Computed values

[r2SCAN ΔSCF on r2SCAN+rVV10 geometries] bare cubic TaN(100), distorted, surface Ta atom (bonded to 5 N, and to As of the adsorbate; 0.6 Å below the adsorbate-free surface's top heavy atom) beside intact adsorbed AsH3, coverage 0.65 per nm² (remark: its lab check passed, but had no case like this; the thin slab distorts; the surface is metastable, as it has a lower form; the slab is probably too thin, so it may be 0.4 eV off; at best metastable, as a reacted form is lower): core-level Ta 4f7/2 binding-energy shift (relative to the substrate's own line) = -0.22 eV, initial-state part of the Ta 4f7/2 shift (relative to the substrate's own line) = -0.31 eV, final-state (screening) part of the Ta 4f7/2 shift (relative to the substrate's own line) = 0.09 eV